{"formula": "NaY2Au4", "sg": "I4/mmm", "xc": "r2SCAN meta-GGA", "energy of formation [eV/atom]": -0.73}